First-principles data

| Formula | Symmetry | Functional | Remark | ΔEf [eV per atom] |
|---|---|---|---|---|
| Ru3Co2NiAl6 | Cmmm, #65 | DFT (PBEsol) | - | -0.6 |
| Cs2RbMnF6 | I4/mmm, #139 | PBE+U | - | -3.0 |
| TaWC2 | Pmm2, #25 | r2SCAN meta-GGA | - | -0.2 |
| Ni2CuInSb | P3m1 | MACE-MPA-0 (machine-learned potential) | - | -0.1 |
| ordered K0.25Li1.75O | P-43m, #215 | DFT (PBE) | - | -1.5 |
| MoSeTe | P3m1, #156 | MACE-MPA-0 (machine-learned potential) | doubtful: it includes the strain energy of another functional's geometry | -0.5 |
| ordered InP0.75As0.25 | Pm, #6 | PET-MAD-S 1.6+D3(BJ) (machine-learned potential) | - | -0.4 |
| Mg2SnTiO6 | Pmm2 | SevenNet-l3i5+D3(BJ) (machine-learned potential) | - | -2.3 |